Calculated properties

| crystal | system | functional | remark | segregation energy from a substitutional site in bulk Al (negative if bound) (most stable site) [eV] |
|---|---|---|---|---|
| Ni solute at the Σ5(210)[001] STGB in fcc Al | A = 0.89 nm² per solute | DFT-r2SCAN | this method missed its lab check; may depend on the cell's size | -0.99 |